BaPbSSe (R3m, no. 160); PET-OMAD-S (machine-learned potential) (remark: without LO-TO splitting); highest optical phonon frequency at Γ: 188 cm⁻¹
B6C (R-3m); rev-vdW-DF2; N(E) within ~0.4 eV of E_F: 0.152 states/eV per atom
As4Te5 (P21/m, no. 11); HSE06+D3(BJ); calculated smallest direct gap: 1.160 eV
Zn3CdAs4P4 (P1); DFT (PBEsol); electron band mass: 0.22 m₀
SrGe4Se5 (Immm, no. 71); DFT (PBEsol); E_form: -0.55 eV/atom
RbTl2TaO4 (Cm, no. 8); N12; calculated band gap: 3.27 eV
ScZrNi2 (Fm-3m, no. 225); SevenNet-l3i5 (machine-learned potential); lowest optical phonon frequency at Γ (imaginary shown as negative): 19.45 cm⁻¹
Y3InN (Pm-3m); DFT (PBEsol); E_form: -1.12 eV/atom
CuIn2PSe2 (I-4m2); DFT (r2SCAN); lowest optical phonon frequency at Γ (imaginary shown as negative): 51.09 cm⁻¹
CdSnZn2Te4 (I-4, no. 82); DFT (PBEsol); E_form: -0.24 eV/atom
CrCoNi2 (P4/mmm, no. 123), on the lattice of CrCoPt2; hybrid DFT (HSE06); magnetic moment: 1.87 μB/atom
Ag2RhO2F (P-3m1, no. 164); DFT (r2SCAN); lowest optical phonon frequency at Γ (imaginary shown as negative): -43.53 cm⁻¹
HfNb3S6Te2 (P3m1, no. 156); HSE06+D3(BJ); calculated band gap: 0.00 eV
CuSe (Pmmn, no. 59), on the lattice of CuTe; rVV10; lowest optical phonon frequency at Γ (imaginary shown as negative): 86.13 cm⁻¹
Rb3Ag3Sb2 (R-3m, no. 166); WC; calculated band gap: 1.26 eV
ordered Hf0.25Ti0.75C (Pm-3m, no. 221); DFT (r2SCAN); density: 7.121 g/cm3; mean nearest-neighbor separation: 2.210 Å; lattice constant a: 4.419 Å; mean distance d_avg of the 6 nearest atoms from the Ti site: 2.210 Å